DFT results

According to r²SCAN-D4//ωB97X-D3(BJ), an intermediate formed when HfF4 undergoes gas-phase ligand exchange with SnCl4 to yield HfClF3 and SnCl3F (2S+1 = 1, both reactant-side and product-side bonds present) (remark: not checked against measurements) has an enthalpy relative to the separated reactants at 298 K of -32.3 kJ/mol.
At the PW6B95-D3(BJ)//ωB97X-D3(BJ) level, the reactant complex of the gas-phase ligand exchange Ti(N(CH3)2)2Cl2 + BH3 → TiH(N(CH3)2)2Cl + BH2Cl (singlet) (remark: not checked against measurements) shows an enthalpy relative to the separated reactants at 298 K of -38.1 kJ/mol.
According to PBE0-D3(BJ)//ωB97X-D3(BJ), the reactant complex of the gas-phase abstraction Ga(C2H5)3 + CF3 → Ga(C2H4)(C2H5)2 + CHF3 (doublet) (remark: not checked against measurements) has an enthalpy relative to the separated reactants at 298 K of -9.6 kJ/mol.
At the PW6B95-D3(BJ)//ωB97X-D3(BJ) level, the reactant complex of the gas-phase protolysis Ir(Me-amd)(CO)2 + CH3OH → Ir(CH3O)(CO)2 + HMe-amd (singlet; HMe-amd: N,N'-dimethylacetamidine, Me-amd: N,N'-dimethylacetamidinate) (remark: not checked against measurements) shows an enthalpy relative to the separated reactants at 298 K of -23.9 kJ/mol.
According to PW6B95-D3(BJ)//ωB97X-D3(BJ), the prereaction complex for gas-phase formation of InFI2 and HF from InF2I and HI by protonolysis (singlet state) (remark: not checked against measurements) has an enthalpy relative to the separated reactants at 298 K of -37.9 kJ/mol.
At the PBE0-D3(BJ)//ωB97X-D3(BJ) level, the post-reactive complex in the gas-phase reaction of Rh(CH2CHCH2)(CO)2 with HBr to give RhBr(CO)2 and CH3CHCH2 (singlet state) (remark: not checked against measurements) shows an enthalpy relative to the separated reactants at 298 K of -108.7 kJ/mol.
According to r²SCAN-D4//ωB97X-D3(BJ), the reactant complex of the gas-phase oxidative addition Ir(hfac)(CO) + H2O → IrH(hfac)(OH)(CO) (singlet; hfac: hexafluoroacetylacetonate) (remark: not checked against measurements) has an enthalpy relative to the separated reactants at 298 K of -143.2 kJ/mol.
According to r²SCAN-D4//ωB97X-D3(BJ), the pre-reaction complex of the gas-phase oxidative addition NiCl2 + GeH4 → NiH(GeH3)Cl2 (on the triplet surface) (remark: not checked against measurements) has an enthalpy relative to the separated reactants at 298 K of -31.1 kJ/mol.